We ran DFT-r2SCAN on n = 2 Ruddlesden–Popper Ti2Sr3O7 (300 K) and found that its lattice thermal conductivity κ_L is 4.8 W/mK, its κ_L (isotopically pure) is 4.8 W/mK, its κ_ph with boundary scattering for 100 nm grains is 4.1 W/mK, its phononic thermal diffusivity is 1.8 mm²/s, its isochoric heat capacity per unit volume is 2.61 MJ/(m³ K) and its anharmonic phonon line width in % of frequency (heat-capacity-weighted average) is 4.1. When beta-GaO2H (No. 31) (600 K) is calculated with DFT-r2SCAN, the lattice thermal conductivity along the a axis is 7.8 W/mK, the phonon thermal conductivity along b is 4.6 W/mK and the lattice thermal conductivity along [001] is 4.9 W/mK. We ran DFT-r2SCAN on triclinic WO3 (600 K) and found that its lattice thermal conductivity along the a axis is 4.8 W/mK, its phonon thermal conductivity along b is 3.8 W/mK and its lattice thermal conductivity along [001] is 3.1 W/mK. When Al4Zr3C6 (No. 166) (600 K) is calculated with DFT-r2SCAN (remark: metallic, and in good metals electrons carry most of the heat; by r2SCAN, their part is 20 W/(m K) at 300 K; the lattice part leaves out scattering by electrons, so may be too high), the lattice thermal conductivity along the a axis is 13 W/mK, the phonon thermal conductivity along b is 13 W/mK and the lattice thermal conductivity along [001] is 4.4 W/mK. We ran r2SCAN+U on CrTiWO6 (P42nm) (at 300 K) and found that its lattice thermal conductivity along the a axis is 9.3 W/mK, its phonon thermal conductivity along b is 9.3 W/mK and its lattice thermal conductivity along [001] is 9.3 W/mK. When W2NiLi2O8 (No. 2) (600 K) is calculated with r2SCAN+U, the lattice thermal conductivity κ_L is 2.9 W/mK, the κ_L (isotopically pure) is 3.0 W/mK, the κ_ph with boundary scattering for 100 nm grains is 2.5 W/mK, the phononic thermal diffusivity is 0.81 mm²/s, the isochoric heat capacity per unit volume is 3.66 MJ/(m³ K) and the anharmonic phonon line width in % of frequency (heat-capacity-weighted average) is 4.8. We ran DFT-r2SCAN on Gd5La3O12 (No. 24) (600 K) and found that its lattice thermal conductivity κ_L is 3.5 W/mK, its κ_L (isotopically pure) is 3.5 W/mK, its κ_ph with boundary scattering for 100 nm grains is 2.5 W/mK, its phononic thermal diffusivity is 1.5 mm²/s, its isochoric heat capacity per unit volume is 2.37 MJ/(m³ K) and its anharmonic phonon line width in % of frequency (heat-capacity-weighted average) is 4.6. We ran r2SCAN+U on UCrO4 (No. 60) (300 K) and found that its lattice thermal conductivity along the a axis is 13 W/mK, its phonon thermal conductivity along b is 7.3 W/mK and its lattice thermal conductivity along [001] is 12 W/mK.